Computed values

## L12-ordered Pt$_{3}$Co, point defect Au$_{\mathrm{Pt}}$, 1 in 24
HSE12s results
remark: doubtful
net μ$_{spin}$ per cell: 30.08 μB

## copper(II) tetracyanidoborate, neutral point defect V_{C} (site 1 of 3) in a sheet, 19-atom cell
DFT (r2SCAN) results
net μ$_{spin}$ per cell: 3 μB
maximum site-projected spin moment: 1.185 μB

## monoclinic CoC$_{14}$N$_{2}$H$_{18}$O$_{5}$ (Pm, no. 6), point defect F$_{\mathrm{O}}$ (site 1 of 5), 1 in 5
rVV10 results
net μ$_{spin}$ per cell: 2 μB
maximum site-projected spin moment: 2.224 μB

## BiSrSe$_{2}$F, point defect Ge$_{\mathrm{Bi}}$ in a sheet, 1 in 4
HISS results
remark: doubtful
net μ$_{spin}$ per cell: 0.500 μB
maximum site-projected spin moment: 0.122 μB